Computed values

When an In atom (neighbours O at 2.09, 2.19, 2.20 and 2.34 Å; H at 2.02 Å; nearest metal Ga at 3.07 Å; 2.02 Å from the defect) with the most spin in its sphere at an O vacancy with one H 4.1 Å away (charge 0; as H on metal; the missing O was bonded to 1 In, 1 Ga and 1 Zn; the metals nearest to the vacant site are In at 2.2 Å, Zn at 2.3 Å, In at 2.5 Å, Zn at 2.5 Å and Zn at 3.2 Å) in non-crystalline InGaZnO<sub>4</sub> formed by cooling at 3 kelvin per picosecond is calculated with LAK on r2SCAN geometries (remark: a learned potential made the glass; the structure isn't a minimum in HSE06; it may ionize in a larger cell; this form is never the stable one in HSE06), the net s spin on the atom (in its PAW sphere) is 0.076 electrons, the net p spin on the atom (in its PAW sphere) is 0.052 electrons and the net d spin on the atom (in its PAW sphere) is 0.004 electrons. We ran r²SCAN on an In atom (neighbours O at 2.08, 2.10, 2.10, 2.17 and 2.38 Å; nearest metal Ga at 3.05 Å; 4.98 Å from the defect) at an O vacancy holding one H (charge 0; as H on metal; the missing O was bonded to 1 In and 2 Ga; nearest metals Ga at 1.8 Å, Ga at 2.2 Å, In at 2.2 Å, Ga at 2.9 Å and Ga at 3.3 Å) in amorphous In-Ga oxide (In:Ga = 1:5) (remark: a learned potential made the glass; it may ionize in a larger cell; this form is never the stable one in HSE06) and found that its net s spin on the atom (in its PAW sphere) is 0.007 electrons, its net p spin on the atom (in its PAW sphere) is 0.002 electrons and its net d spin on the atom (in its PAW sphere) is 0.001 electrons.